First-principles data

When a (10-10)-oriented slab of tantalum hemicarbide (Ta2C) (about 8 Å thick, with V for the outermost Ta) is calculated with r2SCAN meta-GGA, the magnetic moment is 0.43 μB per atom.

When a neutral Ag vacancy (V_Ag) in B11 AgZr (space group P4/nmm) (32-atom cell, Zr-rich) is calculated with r²SCAN+rVV10 (remark: doubtful: it includes the strain energy of another functional's geometry), the formation energy is 1.21 eV.

We ran PBE+D3(BJ) on a 2D sheet of ordered GaSe0.5S0.5 (space group P-3m1) (3 layers) (remark: doubtful) and found that its electron affinity is 4.16 eV.

When ordered Mg0.25Zn0.75O (space group Pm-3m) is calculated with DFT (PBEsol), the formation energy is -1.75 eV per atom.